Simulation summary

When Li2AuSb (F-43m) (constrained to the Li2AgSb lattice) is calculated with PBEsol, the DOS within ~0.2 eV of E_F is 0.082 states/eV per atom. We ran rSCAN on LaRhPb3 (I4mm) and found that its DOS within ~0.2 eV of E_F is 0.348 states/eV per atom. We ran r2SCAN on Hf2V2Si3Ge (Pm) (+2.4% equibiaxial strain in (001), other strain components zero) and found that its DOS within ~0.2 eV of E_F is 0.547 states/eV per atom and its ⟨σ_∥⟩ (tension positive) is 8.142 GPa. When ScMn2Sb2 (P-3m1) (+2.4% equibiaxial strain in (0001), other strain components zero) is calculated with AM05, the DOS within ~0.2 eV of E_F is 0.809 states/eV per atom and the max. atomic spin moment m_s is 3.523 μB. When ordered In0.4Ga0.6Sb (R3m) is calculated with r2SCAN+rVV10, the DOS within ~0.2 eV of E_F is 0.023 states/eV per atom. We ran r2SCAN+rVV10 on GaB3As4 (Imm2) (P = 3 GPa) and found that its DOS within ~0.2 eV of E_F is 0.084 states/eV per atom. We ran optB88-vdW on TiSnS2Se2 (P2/m) (-2% biaxial strain parallel to (100)) and found that its DOS within ~0.2 eV of E_F is 0.248 states/eV per atom, its strain energy is 7.166 meV/atom and its ⟨σ_∥⟩ (tension positive) is -2.364 GPa. We ran PBE on Cr3In2 (R-3m) and found that its DOS within ~0.2 eV of E_F is 1.058 states/eV per atom. When Li2Ga (P-62m) is calculated with rSCAN (remark: doubtful), the DOS within ~0.2 eV of E_F is 0.285 states/eV per atom. We ran LDA (VWN) on WCrP2I2 (P-6m2) and found that its DOS within ~0.2 eV of E_F is 0.641 states/eV per atom. We ran PBE on Hf4WC5 (R-3m) and found that its DOS within ~0.2 eV of E_F is 0.193 states/eV per atom. We ran r2SCAN on PdNiIn3 (P3m1) and found that its DOS within ~0.2 eV of E_F is 0.284 states/eV per atom. When Li2AgCd (F-43m) is calculated with PBEsol+D3(BJ), the DOS within ~0.2 eV of E_F is 0.347 states/eV per atom, the average Fermi velocity is 9.579 10⁵ m/s, the shear modulus (VRH average) is 13.75 GPa, the polycrystalline Young's modulus (Hill) is 38.26 GPa, the c11 is 61.54 GPa and the c12 is 57.21 GPa. We ran LDA on cubic Laves phase ZrZn2 (P = 6 GPa) and found that its DOS within ~0.2 eV of E_F is 1.190 states/eV per atom. When silicon carbide (P63/mmc) is calculated with RPBE, the DOS within ~0.2 eV of E_F is 0.122 states/eV per atom. When Hf2Ta3C5 (R-3m) (-1% uniaxial strain along [1-100]) is calculated with PBEsol, the DOS within ~0.2 eV of E_F is 0.253 states/eV per atom, the strain energy is 2.111 meV/atom and the axial stress under uniaxial loading (tensile positive) is -5.383 GPa. When Nb4C3N (Pm-3m) is calculated with RPBE (remark: doubtful), the DOS within ~0.2 eV of E_F is 0.400 states/eV per atom. We ran PBE on Ca2TiMnO6 (P4/mmm) (remark: not the ground state; doubtful) and found that its DOS within ~0.2 eV of E_F is 0.040 states/eV per atom and its spin polarisation in the vicinity of the Fermi level is 73.68 %. When BaHfZn2 (P4/mmm) (+2% strain along the [110] axis, no transverse cell relaxation) is calculated with PBE, the DOS within ~0.2 eV of E_F is 0.644 states/eV per atom, the average Fermi velocity is 4.041 10⁵ m/s, the strain energy is 3.473 meV/atom and the axial stress under uniaxial loading (tensile positive) is 2.135 GPa. When Sc6InB2Sb (P4/mmm) is calculated with r2SCAN, the DOS within ~0.2 eV of E_F is 0.230 states/eV per atom. We ran r2SCAN on VW2CN2 (Cm) (-3% biaxial strain parallel to (010)) and found that its DOS within ~0.2 eV of E_F is 0.298 states/eV per atom. When FeSi-type RhSn (-0.5% strain applied along the [110] axis) is calculated with PBEsol (remark: doubtful), the DOS within ~0.2 eV of E_F is 0.246 states/eV per atom. When Ga2B2N3P (P3m1) is calculated with PBE+D3(BJ), the DOS within ~0.2 eV of E_F is 0.225 states/eV per atom. We ran PBE on WSiC2 (P63mc) and found that its DOS within ~0.2 eV of E_F is 0.475 states/eV per atom.